crystal & case & method & remark & ¹⁷O C_Q [MHz] \\
\hline
In-Ga-O in the amorphous phase (In:Ga at. ratio 1:5) & O atom (bonded to 3 Ga; 2.04 Å from the defect) at interstitial H (charge -1; as a hydroxyl; nearest metals Ga at 2.3 Å, Ga at 2.8 Å, Ga at 2.8 Å, Ga at 2.8 Å and Ga at 3.2 Å) & HSE06 on r²SCAN geometries & such values missed their lab check; a learned potential made the glass; the structure isn't a minimum in HSE06; metals trap two of the electrons, and in HSE06 such forms are almost never as stable as charge +1; the sign means little, as η is near 1 & 3.82 \\
a-In–Ga–Zn–O with cation ratio In:Ga:Zn = 2:3:1 & O atom (bonded to 1 In, 1 Ga and 1 Zn; to 2 In, 1 Ga and 1 Zn without the defect; 3.24 Å from the defect) at an O vacancy holding one H (charge -1; as H on metal; the missing O was bonded to 3 In and 1 Ga; nearest metals Ga at 2.0 Å, In at 2.3 Å, In at 2.3 Å, In at 2.4 Å and Ga at 2.8 Å) & HSE06 on r²SCAN geometries & such values missed their lab check; a learned potential made the glass; it may ionize in a larger cell; metals trap two of the electrons, and in HSE06 such forms are almost never as stable as charge +1; includes a lasting rearrangement of the glass & 5.42 \\
In-Zn-O in the amorphous phase (In:Zn at. ratio 2:1) & O atom (bonded to 3 In and 1 Zn; 3.34 Å from the defect) at an O vacancy holding two H (charge +2; as one H on metal and a hydroxyl; the missing O was bonded to 4 In; nearest metals In at 2.1 Å, In at 2.3 Å, In at 2.3 Å, In at 2.7 Å and Zn at 3.7 Å) & LAK on r²SCAN geometries & such values missed their lab check; a learned potential made the glass & 3.08 \\